Compound, System, Functional, Remark, ⁷¹Ga NMR quadrupolar coupling parameter C_Q [MHz]
non-crystalline InGaZnO4, "Ga atom (bonded to 4 O; 3.25 Å from the defect) at interstitial H (charge -1; as H on metal; nearest metals Ga at 1.6 Å, Zn at 1.8 Å, Ga at 2.9 Å, In at 3.0 Å and Ga at 3.2 Å)", LAK on r²SCAN geometries, such values missed their lab check; a learned potential made the glass; usually not the lowest form at this charge, 14.6